Calculated properties

## cubic perovskite BaGeO₃ (Pm3̄m)
DFT (PBE) results
remark: doubtful
DOS within ~0.4 eV of EF: 0.098 states/eV per atom